Simulation summary

formula  symmetry  case  theory  remark  result
CsVTe3  C2221  on the lattice of CsVSe3  r²SCAN+SOC  -  average DOS within approximately ±0.2 eV of the Fermi level 0.251 states/eV per atom
La3CuSnSe7  P63, #173  uniaxial strain ∥ [11-20]: -1.5%  GGA-PBEsol  -  softest optical mode frequency at q = 0 (negative if unstable) 39.63 cm⁻¹
LuZrTi2P2  I4mm, #107  (001) biaxial strain, ε = +1.5%  MACE-MPA-0 (machine-learned potential)  -  cell volume per atom 18 A^3/atom
La2Ag2O5  C2/m, #12  pressure: 4 GPa  HSE  -  calculated energy gap 0.0 eV
layered hexagonal MgMoN2  -  (0001) biaxial strain, ε = +3%  GGA-PBEsol  -  energy relative to the unstrained structure 34.14 meV per atom; average in-plane normal stress (+ tensile, − compressive) 18.61 GPa
CuScGeS4  I-4, #82  -  TASK  doubtful  mh* (harmonic average over directions) 3.423 m0
Sn3SiGe4  Pmm2  at 3 GPa  GFN1-xTB (tight binding)  -  softest optical mode frequency at q = 0 (negative if unstable) -33.89 cm⁻¹
Zr4AlGe  I422  -  r²SCAN  -  cell volume per atom 20 A^3/atom